Simulation summary

Compound, System, Functional, Remark, Result
α-cristobalite SiO2(101) slab terminated by 4.9 single Si–OH groups per nm² of surface, "etch step (*O)3Si(OCH3) + HCl(g) → (*O)3SiCl + CH3OH(g) (HCl replacing OCH3), 1.63 nm² surface cell", r2SCAN+rVV10, this method missed its lab check on barriers, activation energy E_a with respect to the adsorbed reactant state 1.21 eV; E_TS (relative to separated reactants) 0.71 eV; reverse barrier from the adsorbed products 0.79 eV
"H-covered Si(111) surface, apart from the reacting sites", "reaction NH3(g) → NH2* + H* (dissociative adsorption) at two neighbouring top atoms (bare Si and bare Si), 1.15 nm² surface cell", r2SCAN+rVV10, this method missed its lab check on barriers, "energy barrier measured from the adsorbed state 0.44 eV; TS energy vs. separated reactants -0.98 eV; reverse barrier height E_b,rev 1.57 eV"